compound, system, method, remark, relative electronic energy of the pre-reactive complex (separated reactants set to zero) [kJ/mol], electronic energy of the Si–F bond-forming first transition state with respect to the separated reactants [kJ/mol], electronic energy of the first intermediate (adduct) relative to the separated reactants [kJ/mol], electronic energy of the second transition state (Si–Si bond breaking) with respect to the isolated reactants [kJ/mol], "INT2 electronic energy relative to infinitely separated reactants (bond broken, new substituent on the central atom) [kJ/mol]", "relative electronic energy of TS3 (H transfer, separated reactants set to zero) [kJ/mol]"
splitting of the silicon model compound SiH2(OH)-SiH(SiH3)2 at the Si-Si bond by the F⁻ anion in water, "with 3 extra explicit water molecules and 1 M etchant, via an associative route", ωB97M-V/SMD//B3LYP-D4, this method missed its lab check, -48.1, -37.1, -44.5, -43.3, -52.5, -29.4